When Hf2SiAs3 (space group P-4m2) is calculated with phonons alone in PBEsol, at 300 K, the mean free path of electrons at 300 K is 7.8 nm. We ran phonons alone in PBEsol, at 300 K on AlB2-type ScB2 (space group P6/mmm) and found that its mean free path of electrons at 300 K is 14.0 nm. When LiMg4In (space group Cmmm) is calculated with phonons alone in PBEsol, at 300 K, the mean free path of electrons at 300 K is 15.2 nm. We ran phonons alone in PBEsol, at 300 K on orthorhombic Al₂ThLa₅ (space group Amm2) and found that its mean free path of electrons at 300 K is 0.8 nm. When HfOs (space group Pm-3m) is calculated with phonons alone in PBEsol, at 300 K, the mean free path of electrons at 300 K is 72.0 nm. When hexagonal GaNbTiC (space group P6₃mc) is calculated with phonons alone in PBEsol, at 300 K, the mean free path of electrons at 300 K is 11.1 nm. When rhombohedral Ca₃NaN (space group R3m) is calculated with phonons alone in PBEsol, at 300 K, the mean free path of electrons at 300 K is 24.5 nm. When La2GeSiSe (space group R3m) is calculated with phonons alone in PBEsol, at 300 K, the mean free path of electrons at 300 K is 5.7 nm.